RPBE on r2SCAN geometries predicts that Hf_W substitutional defect in amorphous W64B20N16 (mean over sites) (remark: not checked against measurements; a learned potential made the glass) has a substitutional defect formation energy (bulk Hf and bulk W reservoirs) of -0.48 eV.
rev-vdW-DF2 gives a substitutional Zn atom in the top layer of Cu(100) (remark: this method missed its lab check on pure metals) a Zn-for-Cu substitution energy vs. solid zinc and copper of -0.50 eV and a seg. energy (ref. like site at depth 5.4 Å, negative favors this site) of -0.25 eV.
BEEF-vdW on rescaled rev-vdW-DF2 geometries gives Rh_Ir in IrAl(110) (Al/Ir-terminated, site depth 4.4 Å) (remark: the same calculation in rev-vdW-DF2 missed its lab check on pure metals) a Rh-for-Ir substitution energy vs. solid rhodium and iridium of -0.24 eV.
RPBE on rescaled rev-vdW-DF2 geometries gives Pt substituting for one Al atom at a depth of 5.7 Å in Al-terminated NiAl(100) (remark: the same calculation in rev-vdW-DF2 missed its lab check on pure metals; the clean slab may be magnetic) a Pt-for-Al substitution energy vs. solid platinum and aluminum of 0.64 eV.
r2SCAN predicts that Ti_Nb substitutional defect in amorphous Ni60Nb40 (mean over sites) (remark: not checked against measurements; a learned potential made the glass; only 2 sites gave a value) has a substitutional defect formation energy (bulk Ti and bulk Nb reservoirs) of -0.37 eV.
rev-vdW-DF2 predicts that one iridium atom incorporated on the aluminum sublattice of RuAl at 2.1 Å below the Al/Ru-terminated (110) face (remark: this method missed its lab check on pure metals) has an Ir-for-Al substitution energy vs. solid iridium and aluminum of 1.99 eV and a seg. energy (ref. like site at depth 4.2 Å, negative favors this site) of -0.07 eV.
PBEsol on r2SCAN geometries gives Au on Ta's site in amorphous TaB2 (mean over sites) (remark: not checked against measurements; a learned potential made the glass) a substitutional defect formation energy (bulk Au and bulk Ta reservoirs) of 3.32 eV.
RPBE on rescaled rev-vdW-DF2 geometries predicts that Ta in place of one Mo atom 2.5 Å below the Mo(111) surface (remark: the same calculation in rev-vdW-DF2 missed its lab check on pure metals) has a Ta-for-Mo substitution energy vs. solid tantalum and molybdenum of -0.30 eV and a seg. energy (ref. like site at depth 5.2 Å, negative favors this site) of 0.06 eV.
BEEF-vdW on rescaled rev-vdW-DF2 geometries gives Ge-doped Ti(0001) (one substitutional dopant, site 2.2 Å below the surface) (remark: the same calculation in rev-vdW-DF2 missed its lab check on pure metals; magnetic, but relaxed without spin) a Ge-for-Ti substitution energy vs. solid germanium and titanium of -1.19 eV and a seg. energy (ref. like site at depth 4.5 Å, negative favors this site) of 0.26 eV.
rev-vdW-DF2 gives Sc in place of one Rh atom in the top plane of the Rh(100) surface (remark: this method missed its lab check on pure metals) a Sc-for-Rh substitution energy vs. solid scandium and rhodium of -2.77 eV and a seg. energy (ref. like site at depth 3.7 Å, negative favors this site) of -0.84 eV.
r2SCAN+rVV10 on rescaled rev-vdW-DF2 geometries predicts that Rh in place of one Si atom 5.1 Å below the Si-terminated PtSi(011) surface (axes b < a < c) (remark: the same calculation in rev-vdW-DF2 missed its lab check on pure metals) has a Rh-for-Si substitution energy vs. solid rhodium and silicon of 1.67 eV.
RPBE on r2SCAN geometries predicts that Ge_Zr substitutional defect in amorphous Zr41Si11N48 (mean over sites) (remark: not checked against measurements; a learned potential made the glass) has a substitutional defect formation energy (bulk Ge and bulk Zr reservoirs) of 4.03 eV.
PBEsol on r2SCAN geometries gives Hf_Ti substitutional defect in amorphous Ti47N33O20 (mean over sites) (remark: not checked against measurements; a learned potential made the glass) a substitutional defect formation energy (bulk Hf and bulk Ti reservoirs) of 0.24 eV.
RPBE on rescaled rev-vdW-DF2 geometries gives Sc in place of one Co atom 2.1 Å below the Al/Co-terminated CoAl(110) surface (remark: the same calculation in rev-vdW-DF2 missed its lab check on pure metals; run without spin, though it may be magnetic) a reaction energy for substituting Sc for Co, consuming solid Sc and forming ferromagnetic solid Co of 0.97 eV and a seg. energy (ref. like site at depth 4.1 Å, negative favors this site) of -1.09 eV.
RPBE on rescaled rev-vdW-DF2 geometries predicts that Ir_Rh in RhAl(110) (Al/Rh-terminated, site depth 4.3 Å) (remark: the same calculation in rev-vdW-DF2 missed its lab check on pure metals; run without spin, though it may be magnetic) has an Ir-for-Rh substitution energy vs. solid iridium and rhodium of 0.24 eV.
rev-vdW-DF2 gives Sc substituting for one Si atom at a depth of 5.6 Å in Si-terminated ZrSi2(021) (axes c < a < b, Sc relaxes off the site) (remark: this method missed its lab check on pure metals) a Sc-for-Si substitution energy vs. solid scandium and silicon of 1.21 eV.